DFT results

We ran r²SCAN on BiRhO3 in Pnma and found that its volume is 12.2 Å^3/atom.
When Sc₆FeTe₂ in P6̄2m is calculated with Meep, on r2SCAN, the ER of the wire-grid polarizer (WGP) at 248 nm is 29.1 dB and the wire-grid polarizer transmittance at 248 nm is 44 %.
When the (221) facet of A15 Nb₃Ir is calculated with r²SCAN, the surface energy γ is 2.91 J/m².
When Bi₂CoMnO₆ in C2/c is calculated with r2SCAN+U, the ρ is 8.74 g/cm³ and the energy above the lowest-energy combination of other phases is 22 meV per atom.
When Y₃SbSe₂ in Immm is calculated with r²SCAN, the ΔE_f is -1.81 eV per atom.
When LaCuSe₂ in P2₁/c is calculated with TASK, the computed energy gap is 1.67 eV.
We ran r²SCAN on K₂ZrGe₂O₇ in C2/c and found that its magnetic moment is 0.00 μ_B/atom.
When CuMgInTe3 in C2221 is calculated with the Wannier-Mott model (on r2SCAN's masses and permittivity), the Wannier-Mott exciton binding energy is 0.016 eV and the Wannier exciton Bohr radius a_X is 54.0 Å.
We ran r2SCAN+U on LiMnTiO₄ in P4₃22 and found that its volume is 10.6 Å^3/atom.
When pyrochlore Y2Ge2O7 in Fd-3m (temperature: 300, mass of: Y, mass: 30.0) is calculated with Boltzmann equation in the hybrid HSE06, with Y's mass set to 30, the average κ_L at 300 K (HSE06 BTE, one element's mass modified) is 7.72 W/(m K), the lattice thermal conductivity along the most conductive direction at 300 K from the Boltzmann transport equation (HSE06, atomic mass of one element changed) is 7.72 W/(m K), the HSE06 Boltzmann-transport lattice thermal conductivity κ_l along the poorest-conducting direction at 300 K after mass substitution on one element is 7.72 W/(m K), the κ_ph along the most conductive direction divided by κ_ph along the least conductive at 300 K (Peierls–Boltzmann equation, HSE06, one element's mass artificially changed) is 1.00, the average isotopically pure lattice thermal conductivity at 300 K (BTE, HSE06, atomic mass of one element changed) is 7.79 W/(m K) and the phonon ⟨Γ/ω⟩ at 300 K (HSE06, BTE, modified mass for one element) is 2.33 %.
We ran HSE on Ca₆PbO₈ in Fm3̄m and found that its magnetic moment is 0.00 μ_B/atom.
We ran r²SCAN on Ba₄Zn₃Ga₅ in P6̄m2 and found that its volume is 28.7 Å^3/atom.